Calculated properties

r2SCAN+rVV10 gives BaBiCuSe<sub>3</sub> in #11 a second-order elastic constant C<sub>46</sub> of -0.7 GPa.
r2SCAN meta-GGA gives Ca<sub>2</sub>SiN<sub>2</sub> in #64 a second-order elastic constant C<sub>11</sub> of 160 GPa, a second-order elastic constant C<sub>12</sub> of 54.4 GPa, a second-order elastic constant C<sub>13</sub> of 42.8 GPa, a second-order elastic constant C<sub>22</sub> of 191 GPa, a second-order elastic constant C<sub>23</sub> of 54.3 GPa and a second-order elastic constant C<sub>33</sub> of 167 GPa.
r2SCAN+rVV10 predicts that Ti2SeS3 in Pm has a second-order elastic constant C<sub>44</sub> of 13.3 GPa, a second-order elastic constant C<sub>55</sub> of 12.7 GPa, a second-order elastic constant C<sub>66</sub> of 53.2 GPa, a second-order elastic constant C<sub>15</sub> of 3.3 GPa, a second-order elastic constant C<sub>25</sub> of -3.8 GPa and a second-order elastic constant C<sub>35</sub> of 0.1 GPa.
r2SCAN meta-GGA predicts that alpha-ThSi2-type CaSi<sub>2</sub> has a second-order elastic constant C<sub>11</sub> of 99.4 GPa, a second-order elastic constant C<sub>12</sub> of 37.1 GPa, a second-order elastic constant C<sub>13</sub> of 38.0 GPa, a second-order elastic constant C<sub>33</sub> of 192 GPa, a second-order elastic constant C<sub>44</sub> of 46.7 GPa and a second-order elastic constant C<sub>66</sub> of 37.1 GPa.
r2SCAN meta-GGA gives BaZnF<sub>4</sub> in #62 a second-order elastic constant C<sub>11</sub> of 87.3 GPa, a second-order elastic constant C<sub>12</sub> of 62.3 GPa, a second-order elastic constant C<sub>13</sub> of 33.5 GPa, a second-order elastic constant C<sub>22</sub> of 136 GPa, a second-order elastic constant C<sub>23</sub> of 41.7 GPa and a second-order elastic constant C<sub>33</sub> of 70.4 GPa.
r2SCAN meta-GGA predicts that HfAgGe<sub>2</sub> in #129 has a second-order elastic constant C<sub>11</sub> of 195 GPa, a second-order elastic constant C<sub>12</sub> of 107 GPa, a second-order elastic constant C<sub>13</sub> of 82.0 GPa, a second-order elastic constant C<sub>33</sub> of 158 GPa, a second-order elastic constant C<sub>44</sub> of 65.3 GPa and a second-order elastic constant C<sub>66</sub> of 95.8 GPa.
r2SCAN meta-GGA predicts that TiVZn in #11 has a second-order elastic constant C<sub>46</sub> of 7.8 GPa.
r2SCAN meta-GGA gives Cs<sub>2</sub>CaH<sub>4</sub> in #139 a second-order elastic constant C<sub>11</sub> of 36.6 GPa, a second-order elastic constant C<sub>12</sub> of 8.9 GPa, a second-order elastic constant C<sub>13</sub> of 6.7 GPa, a second-order elastic constant C<sub>33</sub> of 31.2 GPa, a second-order elastic constant C<sub>44</sub> of 6.6 GPa and a second-order elastic constant C<sub>66</sub> of 16.3 GPa.
r2SCAN meta-GGA predicts that SrCaZn<sub>3</sub> in #63 has a second-order elastic constant C<sub>11</sub> of 41.4 GPa, a second-order elastic constant C<sub>12</sub> of 27.2 GPa, a second-order elastic constant C<sub>13</sub> of 28.7 GPa, a second-order elastic constant C<sub>22</sub> of 57.6 GPa, a second-order elastic constant C<sub>23</sub> of 33.4 GPa and a second-order elastic constant C<sub>33</sub> of 64.8 GPa.
r2SCAN+rVV10 predicts that La<sub>4</sub>As<sub>3</sub>Te in #47 has a second-order elastic constant C<sub>11</sub> of 122 GPa, a second-order elastic constant C<sub>12</sub> of 20.8 GPa, a second-order elastic constant C<sub>13</sub> of 65.9 GPa, a second-order elastic constant C<sub>22</sub> of 167 GPa, a second-order elastic constant C<sub>23</sub> of 21.1 GPa and a second-order elastic constant C<sub>33</sub> of 121 GPa.
r2SCAN meta-GGA gives Ba<sub>3</sub>P<sub>4</sub>O<sub>13</sub> in #2 a second-order elastic constant C<sub>11</sub> of 110 GPa, a second-order elastic constant C<sub>12</sub> of 39.1 GPa, a second-order elastic constant C<sub>13</sub> of 31.2 GPa, a second-order elastic constant C<sub>22</sub> of 109 GPa, a second-order elastic constant C<sub>23</sub> of 20.3 GPa and a second-order elastic constant C<sub>33</sub> of 87.2 GPa.
r2SCAN meta-GGA predicts that ScHf2Zn9 in R-3m has a second-order elastic constant C<sub>11</sub> of 188 GPa, a second-order elastic constant C<sub>12</sub> of 66.6 GPa, a second-order elastic constant C<sub>13</sub> of 73.5 GPa, a second-order elastic constant C<sub>33</sub> of 186 GPa, a second-order elastic constant C<sub>44</sub> of 62.9 GPa and a second-order elastic constant C<sub>14</sub> of -3.2 GPa.
r2SCAN meta-GGA predicts that AgBiPdS<sub>3</sub> in #19 has a second-order elastic constant C<sub>11</sub> of 30.4 GPa, a second-order elastic constant C<sub>12</sub> of 28.0 GPa, a second-order elastic constant C<sub>13</sub> of 34.4 GPa, a second-order elastic constant C<sub>22</sub> of 73.2 GPa, a second-order elastic constant C<sub>23</sub> of 34.6 GPa and a second-order elastic constant C<sub>33</sub> of 73.3 GPa.
r2SCAN+rVV10 predicts that C12H19NOZn in P-1 has a second-order elastic constant C<sub>24</sub> of 0.3 GPa, a second-order elastic constant C<sub>25</sub> of 0.6 GPa, a second-order elastic constant C<sub>26</sub> of -1.1 GPa, a second-order elastic constant C<sub>34</sub> of 2.1 GPa, a second-order elastic constant C<sub>35</sub> of 0.1 GPa and a second-order elastic constant C<sub>36</sub> of 0.5 GPa.
r2SCAN+U gives Ba3Ta2MoO9 in P-3m1 a second-order elastic constant C<sub>11</sub> of 298 GPa, a second-order elastic constant C<sub>12</sub> of 107 GPa, a second-order elastic constant C<sub>13</sub> of 121 GPa, a second-order elastic constant C<sub>33</sub> of 289 GPa, a second-order elastic constant C<sub>44</sub> of 112 GPa and a second-order elastic constant C<sub>14</sub> of -19.3 GPa.
r2SCAN meta-GGA predicts that Sc<sub>2</sub>Ni<sub>2</sub>Al in #15 has a second-order elastic constant C<sub>46</sub> of 1.4 GPa.
r2SCAN meta-GGA predicts that Zr4GeAs7 in Pm has a second-order elastic constant C<sub>11</sub> of 213 GPa, a second-order elastic constant C<sub>12</sub> of 69.2 GPa, a second-order elastic constant C<sub>13</sub> of 64.6 GPa, a second-order elastic constant C<sub>22</sub> of 219 GPa, a second-order elastic constant C<sub>23</sub> of 60.9 GPa and a second-order elastic constant C<sub>33</sub> of 229 GPa.
r2SCAN meta-GGA predicts that EuPS<sub>3</sub> in #14 has a second-order elastic constant C<sub>46</sub> of -2.0 GPa.
r2SCAN meta-GGA predicts that Sc<sub>3</sub>ZrZn<sub>2</sub> in #123 has a second-order elastic constant C<sub>11</sub> of 118 GPa, a second-order elastic constant C<sub>12</sub> of 51.3 GPa, a second-order elastic constant C<sub>13</sub> of 64.5 GPa, a second-order elastic constant C<sub>33</sub> of 97.0 GPa, a second-order elastic constant C<sub>44</sub> of 68.7 GPa and a second-order elastic constant C<sub>66</sub> of 52.0 GPa.
r2SCAN meta-GGA predicts that Ag<sub>9</sub>Si<sub>2</sub>O<sub>8</sub>(NO<sub>3</sub>) in #1 has a second-order elastic constant C<sub>44</sub> of 14.1 GPa, a second-order elastic constant C<sub>55</sub> of 12.3 GPa, a second-order elastic constant C<sub>66</sub> of 21.0 GPa, a second-order elastic constant C<sub>14</sub> of 8.9 GPa, a second-order elastic constant C<sub>15</sub> of 0.2 GPa and a second-order elastic constant C<sub>16</sub> of -9.3 GPa.
r2SCAN+rVV10 predicts that AgRhTe<sub>4</sub> in #10 has a second-order elastic constant C<sub>11</sub> of 66.5 GPa, a second-order elastic constant C<sub>12</sub> of 32.4 GPa, a second-order elastic constant C<sub>13</sub> of 17.6 GPa, a second-order elastic constant C<sub>22</sub> of 119 GPa, a second-order elastic constant C<sub>23</sub> of 24.8 GPa and a second-order elastic constant C<sub>33</sub> of 68.6 GPa.
r2SCAN meta-GGA gives ZnSbF<sub>5</sub> in #15 a second-order elastic constant C<sub>46</sub> of -4.7 GPa.
r2SCAN meta-GGA gives Mo5C2 in C2/c a second-order elastic constant C<sub>44</sub> of 155 GPa, a second-order elastic constant C<sub>55</sub> of 112 GPa, a second-order elastic constant C<sub>66</sub> of 117 GPa, a second-order elastic constant C<sub>15</sub> of 22.7 GPa, a second-order elastic constant C<sub>25</sub> of 0.5 GPa and a second-order elastic constant C<sub>35</sub> of -22.4 GPa.
r2SCAN meta-GGA gives Y2GaSi2 in P4/mbm a second-order elastic constant C<sub>11</sub> of 96.0 GPa, a second-order elastic constant C<sub>12</sub> of 59.9 GPa, a second-order elastic constant C<sub>13</sub> of 61.2 GPa, a second-order elastic constant C<sub>33</sub> of 169 GPa, a second-order elastic constant C<sub>44</sub> of 76.3 GPa and a second-order elastic constant C<sub>66</sub> of 55.7 GPa.